First-principles data

rhombohedral Pb2Cs2AsP [R3m], 2 + 2 superlattice
functional: DFT (PBEsol)
volume per atom: 36 Å³/atom

cubic AuAgTi6 [F4_132], 2 + 2 superlattice
functional: EAM (force field)
volume per atom: 18 Å³/atom

tetragonal In2Ni2Co2CdMg [P-4m2], 1 + 1 superlattice
functional: r2SCAN meta-GGA
remark: doubtful
volume per atom: 15 Å³/atom

zinc-blende gallium bismuthide
functional: r2SCAN meta-GGA
volume per atom: 32 Å³/atom

tetragonal In2ZnGeP4 [I-42m]
functional: DFT (PBEsol)
volume per atom: 22 Å³/atom

tetragonal InPtCoMg [P4/mmm], 1 + 1 superlattice
functional: MACE-MPA-0 (machine-learned potential)
volume per atom: 16 Å³/atom

BaCa2Zn2In2 [R-3m]
functional: PET-MAD-S 1.6 (machine-learned potential)
volume per atom: 30 Å³/atom

tetragonal CuAlPd2 [P4/mmm], 1 + 1 superlattice
functional: SG4
volume per atom: 13 Å³/atom